Simulation summary

Task: estimate the VASP (PBE) result for the negatively charged NV center in cubic SiC with a back tin atom.
Answer: D 1524 MHz, rhombic ZFS parameter 43.5 MHz, isotropic part of the ¹³C hyperfine tensor at C1 60.1 MHz and b(¹³C) at C1 21.2 MHz